First-principles data

HSE06+SOC run on Cu2Al2TeS3 [C2], electrons finished: Seebeck coefficient at 600 K (doping 1e+18 per cm³) = -424 μV/K, Seebeck coefficient at 600 K (doping 1e+19 per cm³) = -233 μV/K, Seebeck coefficient at 600 K (doping 1e+20 per cm³) = -97 μV/K
HSE06+SOC run on Y2GeO5 [C2/c], electrons finished: Seebeck coefficient at 600 K (doping 1e+18 per cm³) = -484 μV/K, Seebeck coefficient at 600 K (doping 1e+19 per cm³) = -289 μV/K, Seebeck coefficient at 600 K (doping 1e+20 per cm³) = -118 μV/K
r2SCAN+SOC run on CaAg4F6 [P1, #1], electron transport (remark: The undoped crystal's own electrons and holes change the coefficient by 10 μV/K or more up to 10¹⁸ per cm³ at 900 K, and the second set's often at heavier doping and lower temperature too. Those values hang on the gap, and on giving electrons and holes the same relaxation time. r2SCAN usually makes a gap too narrow. HSE06 gives these bands a gap of 2.35 eV) finished: Seebeck coefficient at 600 K (doping 1e+18 per cm³) = -512 μV/K, Seebeck coefficient at 600 K (doping 1e+19 per cm³) = -316 μV/K, Seebeck coefficient at 600 K (doping 1e+20 per cm³) = -138 μV/K
HSE06+SOC run on chalcopyrite BeGeP2, electron transport finished: Seebeck coefficient at 600 K (doping 1e+18 per cm³) = -555 μV/K, Seebeck coefficient at 600 K (doping 1e+19 per cm³) = -360 μV/K, Seebeck coefficient at 600 K (doping 1e+20 per cm³) = -186 μV/K, Seebeck coefficient at 600 K (doping 1e+21 per cm³) = -79 μV/K